## Ru5Pt3 (space group P-6m2, no. 187), (0001)-plane biaxial strain: +0.8%
DFT-PBEsol results
density of electronic states g(E) within roughly 0.2 eV on either side of the Fermi level: 1.118 states/eV per atom
elastic strain energy: 3.166 meV atom⁻¹
⟨σ∥⟩ (tension positive): 4.529 GPa